Simulation summary

a-InGaZnO4 (cooling rate 3 K/ps), In atom (bonded to 5 O at 2.06 to 2.31 Å) (the higher in coupling of 2 such), quenched structure 5, no defects; HSE06 on r2SCAN geometries (remark: such values missed their lab check, which had only other elements; a learned potential made the glass); quadrupole coupling C_Q of ¹¹⁵In: 338 MHz